| crystal | symmetry | case | method | remark | result |
|---|---|---|---|---|---|
| Hf2Zr3Rh3 | Immm | - | HSE06 | doubtful: it includes the strain energy of another functional's geometry | energy of formation -0.7 eV per atom |
| Na2ZrGe2O7 | P-1 | point defect N_O (site 4 of 7), 1 out of 14 | HSE12 | - | calculated widest gap near the Fermi level 3.564 eV; calculated gap between filled and empty levels 3.564 eV; net spin moment of the cell 1 μB; largest spin moment on one atom 0.587 μB |